Computed values

## (101)-oriented alpha-cristobalite SiO₂ with a silanol number of 4.9 OH/nm2 (all single silanols), reaction Sn-O-H* + TiCl4 → Sn-O-TiCl3* + HCl (next cycle's ligand exchange; following O-H* + SnCl4 → O-SnCl3* + HCl and then O-SnCl3* + H2O → O-SnCl2(OH)* + HCl and then O-SnCl2(OH)* + H2O → O-SnCl(OH)2* + HCl and then O-SnCl(OH)2* + H2O → O-Sn(OH)3* + HCl; the grafted Sn is bonded to one O and one OH of the surface), in-plane supercell area of 1.63 nm²
r2SCAN+rVV10 results
remark: the starting surface has a lower form
top of the slab's occupied states referenced to vacuum after the step once any gaseous product has left: -8.21 eV
slab LUMO energy relative to vacuum after the reaction step (any gaseous product removed): -3.95 eV
outward dipole moment change Δμ per cell after the reaction step, relative to the surface before it, excluding any gas-phase product: -0.49 e Å